DFT results

YScN2 (C2/m), (010) surface, 6.6 Å film; DFT-PBEsol; mean distance to the nearest neighbour 2.116 Å; distance between the film's outermost nuclei 4.994 Å; shortest distance between two atoms 2.042 Å
ScBiSb2Te6 (Cm), two-dimensional crystal, 2L; rVV10; mean distance to the nearest neighbour 3.001 Å; height between the outermost atoms 17.85 Å; mean spacing of the layers 10.38 Å
LiYGa4 (P-6m2), (11-20) face, d_slab = 8.7 Å; DFT-PBE; mean distance to the nearest neighbour 2.721 Å; distance between the film's outermost nuclei 7.184 Å; shortest distance between two atoms 2.599 Å
MoPt2-type VPt2 (Immm), (001) surface, 8.4 Å film; DFT-PBE; mean distance to the nearest neighbour 2.687 Å; distance between the film's outermost nuclei 6.846 Å; shortest distance between two atoms 2.687 Å
AuO2 (gold dioxide), (001) thin film, roughly 7 Å in thickness, outermost Au sites occupied by Sb; DFT-PBEsol; mean distance to the nearest neighbour 2.044 Å; height between the outermost atoms 5.759 Å; distance from a replaced site to the nearest atom of the rest of the film 2.039 Å
PdNiSi2 (P21), (100) face, d_slab = 4.5 Å; DFT-PBEsol; mean distance to the nearest neighbour 2.374 Å; distance between the film's outermost nuclei 2.632 Å; shortest distance between two atoms 2.324 Å
LiCdO2 (R-3m), (11-20) face, d_slab = 6.4 Å; DFT-PBEsol; mean distance to the nearest neighbour 2.001 Å; distance between the film's outermost nuclei 4.837 Å; shortest distance between two atoms 1.900 Å
CsLi2Cl3 (Cmcm), (110) face, d_slab = 14.6 Å; DFT-PBEsol; mean distance to the nearest neighbour 2.506 Å; distance between the film's outermost nuclei 13.33 Å; shortest distance between two atoms 2.259 Å